Computed values

Calculations on SnZrSi$_{4}$C$_{2}$Ge$_{4}$ in Pmm2 (superlattice with a 2 + 2 repeat) with DFT-PBE yield a ΔE$_{f}$ of 0.3 eV/atom.